Simulation summary

wurtzite BeO in P6<sub>3</sub>mc, V<sub>Be</sub>-mediated Ti<sub>Be</sub> diffusion, q=0
functional: DFT-HSE06
migration energy barrier E<sub>m</sub> parallel to the (0 0 1) plane: 2.40 eV
maximum saddle-point energy of jumps in which the solute moves: 0.72 eV

MgZn2-type Ru<sub>2</sub>Sc(10-11) surface, Ru-terminated, with ScRu beneath and, on the other side, ScRu-terminated, with Sc beneath
functional: DFT-r2SCAN
mean E<sub>surf</sub>: 2.37 J/m^2
average isotropic surface stress (positive = tensile): 2.7 N/m

hexagonal NbLiO<sub>2</sub> in P6<sub>3</sub>/mmc, carbon substituting for oxygen (C<sub>O</sub>), at the chemical potential limit most favorable to the defect
functional: r2SCAN with HSE06 band edges
formation energy for E<sub>F</sub> in the middle of the band gap: 1.75 eV

trigonal Li<sub>2</sub>PtI<sub>6</sub>O<sub>18</sub> in P3, platinum-on-lithium antisite (Pt<sub>Li</sub>), 1b site at (1/3, 2/3, 0.45), chemical potentials set by the host's decomposition phases
functional: r2SCAN with HSE06 band edges
remark: further charges may be stable
formation energy for E<sub>F</sub> in the middle of the band gap: 2.51 eV

rhombohedral Ni<sub>7</sub>La<sub>2</sub>(10-11) surface in R-3m, La-terminated, with Ni, La and Ni beneath
functional: DFT-r2SCAN
work function Φ: 2.8 eV

orthorhombic ordered In<sub>0.2</sub>Al<sub>0.8</sub>Sb in Imm2, antimony-on-indium antisite (Sb<sub>In</sub>)
functional: r2SCAN+rVV10 with HSE06 band edges
double donor level (+2/+1) above E<sub>v</sub>: 0.27 eV
double donor level (+2/+1) below E<sub>c</sub>: 1.33 eV
donor level (+1/0) above E<sub>v</sub>: 0.68 eV
donor level (+1/0) below E<sub>c</sub>: 0.92 eV
acceptor level (0/−1) above E<sub>v</sub>: 1.45 eV
acceptor level (0/−1) below E<sub>c</sub>: 0.16 eV

hexagonal Ga<sub>3</sub>Sc<sub>5</sub>(0001) surface in P6<sub>3</sub>/mcm, Sc<sub>3</sub>Ga<sub>3</sub>-terminated, with 2 Sc beneath
functional: DFT-r2SCAN
work function Φ: 3.8 eV

Sr2Ca3Sb4 in P21/c, (100) surface, ending in Sb over Sr, from the bulk band edges
functional: r2SCAN+rVV10
IP: 4.7 eV

Ag<sub>x</sub>Cu<sub>1−x</sub>AlO<sub>2</sub> (x = 0.9) in R-3m, configurationally random alloy
functional: DFT-r2SCAN
⟨d<sub>NN</sub>(Ag–O)⟩: 2.10 Å
⟨d<sub>NN</sub>(Cu–O)⟩: 1.94 Å

Sr2GaTaO6 in I4/m, O vacancy, site 4e at 0 0 0.25
functional: DD-RSH-CAM
remark: further charges may be stable
double acceptor level (−1/−2) above E<sub>v</sub>: 5.88 eV
double acceptor level (−1/−2) below E<sub>c</sub>: 1.10 eV

B3 MgSe, nitrogen substituting for selenium (N<sub>Se</sub>)
functional: r2SCAN+rVV10 with HSE06 band edges
remark: further charges may be stable
number of unpaired electrons (q = 0): 1
number of unpaired electrons (q = -1): 0.00

hexagonal Cu<sub>5</sub>Ca(0001) surface in P6/mmm, CaCu<sub>2</sub>-terminated, with 3 Cu beneath
functional: DFT-r2SCAN
work function Φ: 3.6 eV